1. a-Zr24.3Si9O66.7: r²SCAN+rVV10 (remark: a learned potential made the glass) harmonic specific heat at 500 K 0.609 J/g·K, harmonic specific heat at 600 K 0.635 J/g·K
2. amorphous silver-germanium-tellurium-selenium (7 at.% Ag, 26 at.% Ge, 43 at.% Te and 24 at.% Se): r²SCAN+rVV10 (remark: a learned potential made the glass) harmonic specific heat at 500 K 0.246 J/g·K, harmonic specific heat at 600 K 0.247 J/g·K
3. a-Zn33.6Al13.1O53.3: r²SCAN+rVV10 (remark: a learned potential made the glass) harmonic specific heat at 500 K 0.651 J/g·K, harmonic specific heat at 600 K 0.673 J/g·K
4. amorphous Si69Ba31 oxynitride with 50% N: r²SCAN+rVV10 (remark: a learned potential made the glass) harmonic specific heat at 500 K 0.584 J/g·K, harmonic specific heat at 600 K 0.617 J/g·K
5. amorphous germanium-tellurium-selenium (30 at.% Ge, 36 at.% Te and 34 at.% Se): r²SCAN+rVV10 (remark: a learned potential made the glass) harmonic specific heat at 500 K 0.259 J/g·K, harmonic specific heat at 600 K 0.261 J/g·K
6. a-Al26.6Sr11.2Si3.7O58.5: r²SCAN+rVV10 (remark: a learned potential made the glass) harmonic specific heat at 500 K 0.771 J/g·K, harmonic specific heat at 600 K 0.808 J/g·K
7. a-Ta17Ba8.3Si5.7Zr2.3O66.7: r²SCAN+rVV10 (remark: a learned potential made the glass) harmonic specific heat at 100 K 0.151 J/g·K, harmonic specific heat at 150 K 0.213 J/g·K, harmonic specific heat at 200 K 0.261 J/g·K, harmonic specific heat at 250 K 0.297 J/g·K, harmonic specific heat at room temperature 0.325 J/g·K, harmonic specific heat at 400 K 0.363 J/g·K
8. amorphous Nb72Ge14Zr14 oxide: r²SCAN+rVV10 (remark: a learned potential made the glass) harmonic specific heat at 500 K 0.577 J/g·K, harmonic specific heat at 600 K 0.598 J/g·K
9. a-Si26Al5.3Sr4.3O64.3: r²SCAN+rVV10 (remark: a learned potential made the glass) harmonic specific heat at 100 K 0.257 J/g·K, harmonic specific heat at 150 K 0.393 J/g·K, harmonic specific heat at 200 K 0.505 J/g·K, harmonic specific heat at 250 K 0.598 J/g·K, harmonic specific heat at room temperature 0.676 J/g·K, harmonic specific heat at 400 K 0.794 J/g·K
10. amorphous germanium-tellurium-sulfur (6 at.% Ge, 44 at.% Te and 50 at.% S): r²SCAN+rVV10 (remark: a learned potential made the glass) harmonic specific heat at 100 K 0.217 J/g·K, harmonic specific heat at 150 K 0.258 J/g·K, harmonic specific heat at 200 K 0.281 J/g·K, harmonic specific heat at 250 K 0.295 J/g·K, harmonic specific heat at room temperature 0.303 J/g·K, harmonic specific heat at 400 K 0.312 J/g·K
11. amorphous Si58Zn33Sr9 oxide: r²SCAN+rVV10 (remark: a learned potential made the glass) harmonic specific heat at 500 K 0.748 J/g·K, harmonic specific heat at 600 K 0.787 J/g·K
12. a-Al36.7Hf2.8O60.6: r²SCAN+rVV10 (remark: a learned potential made the glass) harmonic specific heat at 500 K 0.846 J/g·K, harmonic specific heat at 600 K 0.890 J/g·K
13. a-Zn24.2Ga20.6O55.2: r²SCAN+rVV10 (remark: a learned potential made the glass) harmonic specific heat at 500 K 0.575 J/g·K, harmonic specific heat at 600 K 0.593 J/g·K
14. a-Ti16Ta8.3Zr7.7O68.1: r²SCAN+rVV10 (remark: a learned potential made the glass) harmonic specific heat at 500 K 0.541 J/g·K, harmonic specific heat at 600 K 0.562 J/g·K
15. a-In26.8Ga13.2O60: r²SCAN+rVV10 (remark: a learned potential made the glass) harmonic specific heat at 500 K 0.455 J/g·K, harmonic specific heat at 600 K 0.468 J/g·K
16. a-Hf20.5La8.3Sr4Si3.2O64: r²SCAN+rVV10 (remark: a learned potential made the glass) harmonic specific heat at 500 K 0.357 J/g·K, harmonic specific heat at 600 K 0.368 J/g·K
17. a-Zn30.4Si13O56.5: r²SCAN+rVV10 (remark: a learned potential made the glass) harmonic specific heat at 100 K 0.250 J/g·K, harmonic specific heat at 150 K 0.356 J/g·K, harmonic specific heat at 200 K 0.438 J/g·K, harmonic specific heat at 250 K 0.502 J/g·K, harmonic specific heat at room temperature 0.551 J/g·K, harmonic specific heat at 400 K 0.619 J/g·K
18. amorphous Hf92Al8 oxynitride with 27% N: r²SCAN+rVV10 (remark: a learned potential made the glass) harmonic specific heat at 100 K 0.113 J/g·K, harmonic specific heat at 150 K 0.165 J/g·K, harmonic specific heat at 200 K 0.208 J/g·K, harmonic specific heat at 250 K 0.240 J/g·K, harmonic specific heat at room temperature 0.264 J/g·K, harmonic specific heat at 400 K 0.295 J/g·K
19. a-Ba14.9Zr12.9La12.5O59.6: r²SCAN+rVV10 (remark: a learned potential made the glass) harmonic specific heat at 500 K 0.393 J/g·K, harmonic specific heat at 600 K 0.401 J/g·K
20. a-La19.4Te17.2O63.4: r²SCAN+rVV10 (remark: a learned potential made the glass) harmonic specific heat at 500 K 0.389 J/g·K, harmonic specific heat at 600 K 0.398 J/g·K
21. amorphous Co56Al19Ga14Zr11: r2SCAN (remark: a learned potential made the glass) harmonic specific heat at 500 K 0.417 J/g·K, harmonic specific heat at 600 K 0.421 J/g·K
22. amorphous cobalt-iron-boron alloy (61 at.% Co, 5 at.% Fe and 34 at.% B): r2SCAN (remark: a learned potential made the glass) harmonic specific heat at 500 K 0.544 J/g·K, harmonic specific heat at 600 K 0.557 J/g·K
23. amorphous iron-cobalt-boron alloy (49 at.% Fe, 27 at.% Co and 24 at.% B): r2SCAN (remark: a learned potential made the glass) harmonic specific heat at 500 K 0.513 J/g·K, harmonic specific heat at 600 K 0.522 J/g·K
24. a-Ta16.9Ba6.2Ti5.5Zr3.9O67.4: r²SCAN+rVV10 (remark: a learned potential made the glass) harmonic specific heat at 100 K 0.150 J/g·K, harmonic specific heat at 150 K 0.216 J/g·K, harmonic specific heat at 200 K 0.267 J/g·K, harmonic specific heat at 250 K 0.306 J/g·K, harmonic specific heat at room temperature 0.335 J/g·K, harmonic specific heat at 400 K 0.372 J/g·K